Task: estimate the HSE12s+SOC result for tetragonal TiIr ([001] axis strained uniaxially by -0.8%) (remark: doubtful).
Answer: elastic strain energy 1.024 meV atom⁻¹

Q: What does HSE06 give for Sr4AuZn3 (No. 25) (-2% biaxial strain parallel to (001)) (remark: doubtful)?
A: The elastic strain energy is 3.134 meV atom⁻¹.